First-principles data

Formula	Space group	Case	Functional	Remark	Result
rhombohedral Pd3Ge4	R-3m	-	HSE06	-	density of electronic states g(E) within roughly 0.2 eV on either side of the Fermi level 0.316 states/eV per atom
monoclinic Sr4Cu2Al3 (110)	C2/m	11.7 Å film	r2SCAN	-	density of electronic states g(E) within roughly 0.2 eV on either side of the Fermi level 0.630 states/eV per atom
orthorhombic ScRhGe (010)	Pnma	8.2 Å film	r2SCAN	-	density of electronic states g(E) within roughly 0.2 eV on either side of the Fermi level 0.614 states/eV per atom
monoclinic Ca3YZr2N6 (010)	C2/m	10.0 Å film	MVS	-	density of electronic states g(E) within roughly 0.2 eV on either side of the Fermi level 0.632 states/eV per atom
Ba6Mg2In	Fmmm	(100) surface, 6.1 Å film	PBEsol	-	density of electronic states g(E) within roughly 0.2 eV on either side of the Fermi level 1.074 states/eV per atom
monoclinic W2ReS3Se3	Cm	freestanding sheet, 2 layers	HSE06+D3(BJ)	-	density of electronic states g(E) within roughly 0.2 eV on either side of the Fermi level 0.201 states/eV per atom
monoclinic W5Ag2 (100)	C2/m	9.2 Å film	WC	-	density of electronic states g(E) within roughly 0.2 eV on either side of the Fermi level 0.647 states/eV per atom
Pt6Ni5Al	C2/m	(100) surface, 6.5 Å film	HSE06	-	density of electronic states g(E) within roughly 0.2 eV on either side of the Fermi level 0.311 states/eV per atom; spin polarization near the Fermi level 4.52 %; maximum site-projected spin moment 1.346 μ_B
trigonal PtAu2 (10-11)	P-3m1	11.6 Å film	TM	-	density of electronic states g(E) within roughly 0.2 eV on either side of the Fermi level 0.467 states/eV per atom
tetragonal ZrTi2Nb2N5 (110)	I4mm	8.7 Å film	r2SCAN+D3(BJ)	-	density of electronic states g(E) within roughly 0.2 eV on either side of the Fermi level 0.394 states/eV per atom
orthorhombic SnSi3C (010)	Imm2	7.5 Å film	r2SCAN+SOC	-	density of electronic states g(E) within roughly 0.2 eV on either side of the Fermi level 0.156 states/eV per atom
rhombohedral Co5Cu2 (11-20)	R-3m	3.7 Å film	r2SCAN+rVV10	-	density of electronic states g(E) within roughly 0.2 eV on either side of the Fermi level 0.614 states/eV per atom; spin polarization near the Fermi level -63.58 %; maximum site-projected spin moment 2.100 μ_B
monoclinic Ru2CoNiGe4 (010)	Cm	9.3 Å film	BEEF-vdW	-	density of electronic states g(E) within roughly 0.2 eV on either side of the Fermi level 0.578 states/eV per atom
ZrGe	Pnma	-	HSEsol	-	density of electronic states g(E) within roughly 0.2 eV on either side of the Fermi level 0.182 states/eV per atom
orthorhombic In3Te (001)	Pnma	12.9 Å film	BEEF-vdW	doubtful	density of electronic states g(E) within roughly 0.2 eV on either side of the Fermi level 0.382 states/eV per atom
tetragonal Zr5NiZn4 (110)	P4/mmm	9.2 Å film	r2SCAN+rVV10	-	density of electronic states g(E) within roughly 0.2 eV on either side of the Fermi level 0.938 states/eV per atom
trigonal HfZrNb2N4	P3m1	-	r2SCAN+D3(BJ)-ATM	-	density of electronic states g(E) within roughly 0.2 eV on either side of the Fermi level 0.267 states/eV per atom
orthorhombic BaIrIn2 (110)	Cmcm	8.2 Å film	r2SCAN+D3(BJ)-ATM	-	density of electronic states g(E) within roughly 0.2 eV on either side of the Fermi level 0.724 states/eV per atom
tetragonal Y3ScAl4 (110)	P4/mmm	4.9 Å film	r2SCAN	-	density of electronic states g(E) within roughly 0.2 eV on either side of the Fermi level 0.677 states/eV per atom
tetragonal CaPtGeSi2 (100)	I4mm	8.5 Å film	MGGAC	doubtful	density of electronic states g(E) within roughly 0.2 eV on either side of the Fermi level 0.290 states/eV per atom
tetragonal Ta3Ni2 (110)	I4/mmm	6.7 Å film	r2SCAN+rVV10	-	density of electronic states g(E) within roughly 0.2 eV on either side of the Fermi level 1.225 states/eV per atom
tetragonal Co2Ni (100)	I4/mmm	4.9 Å film	LDA	-	density of electronic states g(E) within roughly 0.2 eV on either side of the Fermi level 1.157 states/eV per atom; spin polarization near the Fermi level -70.79 %; maximum site-projected spin moment 1.803 μ_B
tetragonal Pd2CuAl (100)	I4/mmm	8.0 Å film	r2SCAN+D3(BJ)-ATM	doubtful	density of electronic states g(E) within roughly 0.2 eV on either side of the Fermi level 0.367 states/eV per atom
CaAuGa	-	thin (100)-oriented layer, about 8 Å thick (on the ordered crystal's own axes)	rev-vdW-DF2	-	density of electronic states g(E) within roughly 0.2 eV on either side of the Fermi level 0.679 states/eV per atom